Simulation summary

WSSe (P-6m2) by PET-OMat-S+D3(BJ) (machine-learned potential) → cell volume per atom 18.8 A^3/atom
InBSb$_{2}$ (No. 156) by PET-OMat-S (machine-learned potential) → cell volume per atom 25.8 A^3/atom
ZnCu$_{2}$ (No. 139) by DFT-r2SCAN → cell volume per atom 12.2 A^3/atom
ordered Ge$_{0.25}$Si$_{0.75}$ (No. 31), under biaxial strain of -0.75% in the (001) plane by DFT (LDA) → cell volume per atom 19.9 A^3/atom